β-MgPd3 [Pm-3m] by DFT (r2SCAN) → density ρ 9.39 g cm⁻³, energy relative to competing phases 8 meV/atom, cohesive energy 3.96 eV atom⁻¹, density of states at the Fermi level 0.92 per eV per atom